Crystal & Symmetry & System & Method & Remark & Result \\
\hline
IrRuNi$_{4}$Al$_{6}$ & I4mm & - & PET-OMat-S (machine-learned potential) & without LO-TO splitting & highest phonon wavenumber at q = 0 (without LO–TO splitting) 378 cm-1 \\
CaTcF$_{6}$ & R$\bar{3}$ & - & WC & - & E$_{form}$ -2.84 eV per atom \\
Hf$_{3}$Ti$_{3}$CoSeS & P$\bar{6}$ & - & DFT-PBEsol & - & C33 248.7 GPa; C44 104.4 GPa; ν (Hill average) 0.270; longitudinal sound speed in the polycrystalline material 5.229 km/s; speed of sound (shear waves, polycrystal) 2.938 km/s; Debye temperature from elastic constants 386.9 K \\
TiPt2SSe5 & P3m1 & +1% biaxial strain in the (0001) plane & GFN1-xTB (tight binding) & doubtful: it relaxed to a cell whose proportions differ from the given one's by over 8% & average volume per atom 18.5 Å³ per atom \\
MoSSe & Cm & - & rev-vdW-DF2 & - & average volume per atom 19.2 Å³ per atom \\
HfZrMo$_{4}$O$_{16}$ & C2 & -1% equibiaxial strain in (001) & PET-OMAD-S (machine-learned potential) & - & total energy per atom referenced to zero strain 1.486 meV per atom; average in-plane stress (tensile positive) -1.929 GPa \\
Bi5SiS4 & I4/m & - & DFT-PBEsol & - & E$_{form}$ -0.10 eV per atom \\
Sr$_{3}$Ru$_{2}$O$_{7}$ & I4/mmm & sheared by +1.8% between the [110] and [001] axes & hybrid DFT (HSE06) & - & computed band-gap energy 0.00 eV \\
Ge$_{3}$Si$_{4}$ & R$\bar{3}$m & - & vdW-DF-cx & - & DOS within ~0.2 eV of E$_{F}$ 0.361 states/eV per atom \\
C$_{5}$H$_{3}$I$_{2}$N & Fmm2 & - & PET-MAD-S 1.6+D3(BJ) (machine-learned potential) & - & E$_{form}$ 0.04 eV per atom \\
Pb2ZnSnTe4 & P4/mmm & at 1 GPa & DFT-PBEsol & - & average volume per atom 29.9 Å³ per atom \\
Fe$_{3}$B$_{2}$ & P4/mbm & at 6 GPa & PBEsol+DMFT & - & largest long-lived d-shell local moment in the paramagnetic state 1.018 μ_B; max. instantaneous d moment 1.987 μ_B; quasiparticle mass enhancement 2.584 \\